We ran DFT-PBEsol on BaHF (F-43m) and found that its lowest ω_opt(Γ) (< 0 if imaginary) is 187.5 cm^-1, its ⟨ε∞⟩ is 2.957, its long-wavelength refractive index n∞ averaged over polarisation directions is 1.720 and its birefringence (ne − no) is 0.000.

We ran DFT-PBEsol on GeSi5 (P3m1) and found that its lowest ω_opt(Γ) (< 0 if imaginary) is 80.83 cm^-1.

When InB3N4 (Imm2) is calculated with PET-OMat-S+D3(BJ) (machine-learned potential), the lowest ω_opt(Γ) (< 0 if imaginary) is -309.6 cm^-1.

When BLiSe2 (P3m1, trigonal) is calculated with PET-OMAD-S (machine-learned potential), the lowest ω_opt(Γ) (< 0 if imaginary) is 89.38 cm^-1.